First-principles data

Sc-Co-Ni-Pt compound Sc6Co2NiPt3 (space group I4mm, no. 107) by HISS → net magnetization 0.1 μ_B/atom
MnGaP2O8 (space group C2, no. 5), constrained to the AlGaP2O8 lattice by HSE06 → net magnetization 0.3 μ_B/atom
Y2Mn2FeCoGe4 (space group C222, no. 21) by TM → net magnetization 0.8 μ_B/atom
ordered Mg0.5Cd0.5Mn2Te3 (space group P3m1, no. 156) by optB88-vdW (remark: not the ground state) → net magnetization 1.7 μ_B/atom